Formula  Symmetry  System  Theory  Remark  Result
hexagonal TiIrGe (titanium iridium germanide)  P-6m2, hexagonal  Sb_Ge, 1 in 12  PBEsol  -  electronic density of states near the Fermi level (within about 0.4 eV) 0.626 states/eV per atom
L10 NiFe  -  Pb_Fe, 1 in 16  PBEsol  -  electronic density of states near the Fermi level (within about 0.4 eV) 0.800 states/eV per atom; spin polarization near the Fermi level -33.79 %; largest on-site spin moment 2.672 Bohr magnetons
triclinic Bi3Sb3Se4S2Te3  P1, triclinic  -  vdW-DF-C09  -  effective mass of electrons 0.14 m_e
monoclinic ordered Rb0.2Na0.8I  C2/m, monoclinic  -  PBEsol  -  bulk modulus 15 GPa
cubic FeIr3 intermetallic  Pm-3m, cubic  Mg_Fe, 1 in 8  HSE06  doubtful  total spin magnetic moment of the cell 28.88 Bohr magnetons
orthorhombic NbW3S6Se2  Imm2, orthorhombic  V_S[0] (next to 1 Nb and 2 W), 24-atom cell  r2SCAN+D3(BJ)  -  mean outward relaxation of the nearest neighbours around the defect -0.059 Å; largest atomic shift in the host crystal 0.137 Å
monoclinic Ca3Mg2Al7 intermetallic  C2/m, monoclinic  Hg_Al (6-fold site), 1 in 21  PBEsol  -  lattice parameter along the a axis 9.834 Å; cell length b 5.677 Å; lattice parameter c 9.681 Å; average distance from the dopant site to its 6 nearest neighbors 2.796 Å; atomic volume change ΔΩ/Ω0 0.517 %
B20 CrGe  P213  (001) surface, 7.1 Å film  PBEsol  doubtful  surface formation energy 1.74 J/m²
orthorhombic InMnTiS3 (indium manganese titanium sulfide)  Cmcm, orthorhombic  Mn_Ti[0], 36-atom cell, from the pure elements  LDA  not the ground state; doubtful: it includes the strain energy of another functional's geometry  E_form 2.90 eV
monoclinic Cu2CdGeS3Se  Cm, monoclinic  (010)-oriented surface, 11.7 Å film  HSE06  -  calculated smallest direct gap 2.010 eV
monoclinic K4ThO4 (potassium thorium oxide)  C2/m, monoclinic  V_K[0] (5-fold site), 27-atom cell  DD-RSH-CAM  -  calculated largest spacing between adjacent energy levels near the Fermi level 2.289 eV; calculated energy gap between occupied and unoccupied states 1.023 eV; total spin magnetic moment of the cell 1 Bohr magnetons; largest on-site spin moment 0.319 Bohr magnetons
tetragonal Sr2Pd4CuSn3 intermetallic  P-4m2, tetragonal  Pt_Pd (site 1 of 3), 1 in 16  r2SCAN+D3(BJ)-ATM  -  substitution energy -0.22 eV
trigonal ordered Sc0.125In0.375Al0.5N  P3m1, trigonal  Cd_Al (site 2 of 4), 8.33% Cd  BEEF-vdW  -  calculated largest spacing between adjacent energy levels near the Fermi level 1.030 eV; calculated energy gap between occupied and unoccupied states 0.000 eV
trigonal HfSn2S2Se4  P3m1, trigonal  Cl_S (next to 3 Hf), 1 in 8  PET-OMat-S+D3(BJ) (machine-learned potential)  -  substitution energy -0.23 eV
trigonal InGa3Al2N6 (indium gallium aluminum nitride)  P31m, trigonal  (10-10)-oriented surface, 4.8 Å film  r2SCAN+rVV10  -  EA 4.14 eV
hexagonal MnFe intermetallic  P-6m2, hexagonal  (11-20)-oriented surface, 6.1 Å film  PBEsol  doubtful  average nearest-neighbor distance 2.365 Å; slab thickness between the outermost nuclei 4.971 Å; shortest interatomic distance 2.342 Å
tetragonal Ba4P2S  I4_1/amd, tetragonal  Se_P, 1 in 8  r2SCAN+SOC  -  calculated largest spacing between adjacent energy levels near the Fermi level 1.198 eV; calculated energy gap between occupied and unoccupied states 0.000 eV
rhombohedral CdInSbS  R3m, rhombohedral  -  r2SCAN  -  lattice parameter along the a axis 4.444 Å; lattice parameter c 21.37 Å; density 5.193 g/cm³; average nearest-neighbor distance 2.628 Å; shortest interatomic distance 2.537 Å
MnFe2Ni  I4/mmm  (100) surface, 5.2 Å film  PBEsol  doubtful  workfunction 4.60 eV
orthorhombic Si2CN4  Aea2, orthorhombic  Ni_Si, 25% Ni  PBEsol  -  total spin magnetic moment of the cell 2.046 Bohr magnetons; largest on-site spin moment 1.157 Bohr magnetons
monoclinic ScSbO4  P2_1/c, monoclinic  -  M06-HF  -  photon energy at which the absorption coefficient reaches 10 μm⁻¹ 12.81 eV; reflectance at 589 nm 5.482 %; real refractive index (589 nm) 1.611; k (589 nm) 0.000; real refractive index (193 nm) 1.672; k (193 nm) 0.000
pyrite-type ZnO2  -  As_Zn, 1 in 16  optB88-vdW  -  total spin magnetic moment of the cell 0.998 Bohr magnetons; largest on-site spin moment 0.053 Bohr magnetons
rhombohedral Hf2CN  R3m, rhombohedral  C_i[0], 28-atom cell, from the pure elements  optB88-vdW  doubtful: it includes the strain energy of another functional's geometry  E_form 1.24 eV
tetragonal Y2CoNi3Si3Ge  P-4m2, tetragonal  -  optPBE-vdW  -  electronic density of states near the Fermi level (within about 0.4 eV) 0.541 states/eV per atom; spin polarization near the Fermi level -0.60 %; largest on-site spin moment 0.555 Bohr magnetons
tetragonal CoAlGe (cobalt aluminum germanide)  P4/nmm, tetragonal  Si_Ge, 1 in 8  PBEsol  -  substitution energy -0.39 eV
orthorhombic SrCaAuAl intermetallic  Amm2, orthorhombic  (010)-oriented surface, 8.7 Å film  GAM  -  workfunction 2.81 eV
tetragonal Y2Ni4CuAs3 (yttrium nickel copper arsenide)  P-4m2, tetragonal  Y_i[0], 30-atom cell, from the pure elements  MS1  doubtful: it includes the strain energy of another functional's geometry  E_form 3.39 eV
tetragonal CaNi4Sn2 intermetallic  I4/mcm, tetragonal  Pt_Ni, 1 in 16  r2SCAN  -  lattice parameter along the a axis 7.673 Å; lattice parameter c 7.844 Å; average distance from the dopant site to its 11 nearest neighbors 2.765 Å; atomic volume change ΔΩ/Ω0 1.522 %
tetragonal SrAu2ZnSn intermetallic  I-4m2, tetragonal  V_Zn[0], 25-atom cell  PBEsol  -  electronic density of states near the Fermi level (within about 0.4 eV) 0.477 states/eV per atom
tetragonal Cs2SnBr4I2  I4/mmm, tetragonal  -  HSE06  -  lattice parameter along the a axis 8.173 Å; lattice parameter c 11.22 Å; density 4.246 g/cm³; average nearest-neighbor distance 2.990 Å; average Br nearest-neighbor distance 2.634 Å
tetragonal YRh5SnP2 (yttrium rhodium tin phosphide)  P4/mmm, tetragonal  -  r2SCAN+SOC  -  electronic density of states near the Fermi level (within about 0.4 eV) 0.388 states/eV per atom
cubic LiTaRuSi (lithium tantalum ruthenium silicide)  F-43m, cubic  -  r2SCAN  -  lattice parameter along the a axis 6.008 Å